First-principles data

gas-phase reaction Sb(OtBu)3 + NH3 → Sb(NH2)(OtBu)2 + tBuOH by ωB97M-V//PBE0-D3(BJ) (remark: not checked against measurements) -> enthalpy change of the reaction at 298 K 37.4 kJ/mol, reaction free energy at 298 K and 1 bar 25 kJ/mol, reaction free energy at 500 K and 1 bar 14 kJ/mol, reaction free energy at 700 K and 1 bar 2 kJ/mol
gas-phase reaction Al(CH3CH(CH2)CH3)2(acac) → Al(CH3C(O)CHC(CH2)O)(CH3CH(CH2)CH3) + CH3CH(CH3)CH3, acac: acetylacetonate by ωB97M(2)//PBE0-D3(BJ) (remark: not checked against measurements) -> molar reaction enthalpy at 298 K 91.6 kJ/mol
gas-phase reaction Si(CH3)3(OCH3) + cyclo[NHSiH2NHSiH2] → Si(CH3)3(NHSiH2NHSiH2OCH3), second reactant: a molecular model of a silazane ring of two Si; surface modeled: silicon nitride by PBE0-D3(BJ)//ωB97X-D3(BJ) (remark: not checked against measurements; a structure keeps a stray imaginary mode) -> ΔH of reaction at 298 K -107.2 kJ/mol
gas-phase reaction GaH2(NEt2) → GaH3 + EtN=CHMe by r²SCAN-D4//PBE0-D3(BJ) (remark: not checked against measurements) -> enthalpy change of the reaction at 298 K 126.2 kJ/mol
ligand-exchange channel of the gas-phase RhCl(CO)2 + SiH3N(CH3)2 reaction leading to Rh(N(CH3)2)(CO)2 + SiH3Cl by CCSD(T)//ωB97X-D3(BJ) (remark: not checked against measurements) -> ΔH of reaction at 298 K 12.0 kJ/mol
the gas-phase reaction Al(C2H5)2I → Al(C2H5)2 + I by RPBE//PBE0-D3(BJ) (remark: not checked against measurements) -> molar reaction enthalpy at 298 K 319.8 kJ/mol
gas-phase reaction AlCl2(OiPr) → AlCl2(OH) + propene by ωB97M(2)//PBE0-D3(BJ) (remark: not checked against measurements) -> enthalpy change of the reaction at 298 K 60.0 kJ/mol
gas-phase reaction RuCp2 + Si(OH)(NH2)3 → Ru(OSi(NH2)3)Cp + CpH, second reactant: a molecular model of a silanol on nitride; surface modeled: silicon nitride by ωB97M-V//ωB97X-D3(BJ) (remark: not checked against measurements; the new group bends back onto the metal, which a surface may not allow) -> ΔH of reaction at 298 K 201.1 kJ/mol, Gibbs free energy of the products relative to the reactants at 100 °C and 1 bar 192.6 kJ/mol, Gibbs free energy of the products relative to the reactants at 200 °C and 1 bar 191.2 kJ/mol, Gibbs free energy of the products relative to the reactants at 300 °C and 1 bar 190.0 kJ/mol, Gibbs free energy of the products relative to the reactants at 400 °C and 1 bar 189.1 kJ/mol
the gas-phase ligand exchange SnCl4 + Si2H6 → SnHCl3 + SiH3SiH2Cl by PBE0-D3(BJ)//ωB97X-D3(BJ) (remark: not checked against measurements) -> ΔH of reaction at 298 K -16.9 kJ/mol
gas-phase reaction cyclo[C(CH(CH3)2)CH2CH2C(CH3)CHCH] → cyclo[C(CH(CH3)2)CHCH2C(CH2)CHCH] + H2 by r²SCAN+rVV10//PBE0-D3(BJ) (remark: not checked against measurements) -> molar reaction enthalpy at 298 K 118.0 kJ/mol
gas-phase reaction SiH(CH3)3 → SiH(CH3)2 + CH3 by ωB97M(2)//PBE0-D3(BJ) (remark: not checked against measurements) -> molar reaction enthalpy at 298 K 388.8 kJ/mol
gas-phase reaction BiH2(NHtBu) → BiH + tBuNH2 by PBE0-D3(BJ) (remark: not checked against measurements; spin-orbit coupling is treated only roughly) -> enthalpy change of the reaction at 298 K -22.2 kJ/mol, ΔS of reaction at T = 298 K and p = 1 bar 138 J/(mol K)
the gas-phase protolysis ScCl3 + CH3CH(CH3)OH → Sc(CH3CH(CH3)O)Cl2 + HCl by PBE0-D3(BJ)//ωB97X-D3(BJ) (remark: the same calculation in ωB97M-V missed its lab check on transition metals' reaction enthalpies) -> ΔH of reaction at 298 K 10.3 kJ/mol
gas-phase reaction SiBr2I2 → SiBr2 + I2 by ωB97M-V//PBE0-D3(BJ) in PySCF (remark: not checked against measurements) -> molar reaction enthalpy at 298 K 273.4 kJ/mol
gas-phase reaction between TiBr4 and CH3 yielding TiBr3 and CH3Br by abstraction by PBE0-D3(BJ)//ωB97X-D3(BJ) (remark: the same calculation in ωB97M-V missed its lab check on transition metals' reaction enthalpies) -> ΔH of reaction at 298 K 6.5 kJ/mol
gas-phase reaction HfCpCl3 → HfCl3 + Cp by r²SCAN+rVV10//PBE0-D3(BJ) (remark: not checked against measurements) -> molar reaction enthalpy at 298 K 418.5 kJ/mol
gas-phase reaction Ga(NMe2)3 + NH3 → Ga(NH2)(NMe2)2 + HNMe2 by PBE0-D3(BJ) (remark: not checked against measurements) -> enthalpy change of the reaction at 298 K -1.0 kJ/mol, ΔS of reaction at T = 298 K and p = 1 bar 37 J/(mol K)
gas-phase reaction AlH2(OiPr) → AlH2(OH) + propene by ωB97M(2)//PBE0-D3(BJ) (remark: not checked against measurements) -> enthalpy change of the reaction at 298 K 58.6 kJ/mol
gas-phase reaction Ba(acac)2 + H2O → Ba(OH)(acac) + Hacac, acac: acetylacetonato by ωB97M-V//PBE0-D3(BJ) (remark: not checked against measurements) -> enthalpy change of the reaction at 298 K 105.9 kJ/mol, reaction free energy at 298 K and 1 bar 93 kJ/mol, reaction free energy at 500 K and 1 bar 82 kJ/mol, reaction free energy at 700 K and 1 bar 70 kJ/mol
gas-phase reaction MoOCl4 → MoCl4 + O by optB88-vdW//PBE0-D3(BJ) (remark: not checked against measurements) -> molar reaction enthalpy at 298 K 540.9 kJ/mol
gas-phase reaction MoCpMe(CO)3 + NH3 → MoMe(NH2)(CO)3 + CpH by CCSD(T)//PBE0-D3(BJ) (remark: not checked against measurements) -> enthalpy change of the reaction at 298 K 220.1 kJ/mol
the gas-phase reaction Bi(OtBu)3 + H2O → Bi(OH)(OtBu)2 + tBuOH by r²SCAN-D4//PBE0-D3(BJ) (remark: not checked against measurements) -> enthalpy change of the reaction at 298 K 0.3 kJ/mol
gas-phase reaction Rh(CH2CHCHCH2)Cp → Rh(CH2CHCHCH2) + Cp by r²SCAN+rVV10//PBE0-D3(BJ) (remark: not checked against measurements) -> molar reaction enthalpy at 298 K 440.9 kJ/mol
OsO4 + CH4 → OsO2(CH3O)(OH) (addition, gas phase) by CCSD(T)//ωB97X-D3(BJ) (remark: not checked against measurements) -> ΔH of reaction at 298 K -11.5 kJ/mol
gas-phase reaction Mo(NEtMe)4 → Mo(NHMe)(NEtMe)3 + C2H4 by ωB97M(2)//PBE0-D3(BJ) (remark: not checked against measurements) -> enthalpy change of the reaction at 298 K 92.2 kJ/mol
the gas-phase reaction Al(MeCp)(CH3)2 → Al(CH3)2 + MeCp by r²SCAN-D4//PBE0-D3(BJ) (remark: not checked against measurements) -> molar reaction enthalpy at 298 K 308.3 kJ/mol
gas-phase reaction Zr(N(CH3)2)3Cp → Zr(N(CH3)2)2(CH3N)Cp + CH3 by optB88-vdW//PBE0-D3(BJ) (remark: not checked against measurements) -> molar reaction enthalpy at 298 K 310.2 kJ/mol
the gas-phase reaction HfCpCl3 + Si(CH3)(OSiH3)3 → Hf(CH3)Cl3 + Si(OSiH3)3(cyclo[CHCHCHCHCH]), second reactant: a molecular model of a methyl; surface modeled: a low-k organosilicate by PBE0-D3(BJ)//ωB97X-D3(BJ) (remark: not checked against measurements) -> ΔH of reaction at 298 K 178.6 kJ/mol
gas-phase reaction H2O + Si(NH2)4 → NH3 + Si(OH)(NH2)3, second reactant: a molecular model of an amino group; surface modeled: silicon nitride by CCSD(T)//ωB97X-D3(BJ) (remark: not checked against measurements) -> ΔH of reaction at 298 K -44.4 kJ/mol
gas-phase reaction IrF5 → IrF4 + F by ωB97M(2)//PBE0-D3(BJ) (remark: not checked against measurements) -> molar reaction enthalpy at 298 K 180.8 kJ/mol
gas-phase reaction SiCl3(CH2CH2CH3) + Si(NH2)(OSiH3)3 → Si(OSiH3)3(NHSiCl2(CH2CH2CH3)) + HCl, second reactant: a molecular model of an amino group on oxide; surface modeled: silicon oxynitride by PW6B95-D3(BJ)//ωB97X-D3(BJ) (remark: not checked against measurements) -> ΔH of reaction at 298 K 1.2 kJ/mol
IrCl(CO)3 + H2O → IrH(OH)Cl(CO)3 (gas phase, oxidative addition) by CCSD(T)//ωB97X-D3(BJ) (remark: the same calculation in ωB97M-V missed its lab check on transition metals' reaction enthalpies) -> ΔH of reaction at 298 K 54.7 kJ/mol